Calculated properties

* NaO$_3$Ta [Pm$\bar{3}$m], at the lattice parameters of NaUO$_3$: HISS calculated band gap 3.67 eV; vs experiment: unstrained NaO3Ta (orthorhombic, Pnma): band gap = 4.1 eV (direct)
* CoPd2AuIn2 [P-4m2]: r2SCAN meta-GGA calculated band gap 0.00 eV
* AsMgNaO$_4$ [I$\bar{4}$]: TM (remark: doubtful) hole mass (harmonic mean over directions) 5.306 m_e
* Fe$_2$Mn [Fmmm], biaxially strained by +0.8% in the (001) plane: r2SCAN meta-GGA net magnetic moment 1.82 μB/atom